trigonal Pd<sub>2</sub>In<sub>3</sub> [P-3m1, #164], (11-20) slab, 4.5 Å thick film by PBEsol (remark: doubtful) => DOS near E<sub>F</sub> (about ±0.2 eV) 0.461 states/eV per atom
tetragonal VHfTaO<sub>6</sub> [P4<sub>2</sub>nm, #102], (100) slab, 4.7 Å thick film by PBEsol => VBM depth below vacuum 4.30 eV
monoclinic ZrTiS<sub>4</sub> [C2/m, #12] by vdW-DF2 => calculated max. energy gap near E<sub>F</sub> 0.373 eV, calculated energy separation between the highest filled and lowest empty states 0.373 eV
rhombohedral MgSc<sub>2</sub>Hf [R-3m, #166] by PBEsol (remark: without LO-TO splitting) => top zone-centre optical mode 230 1/cm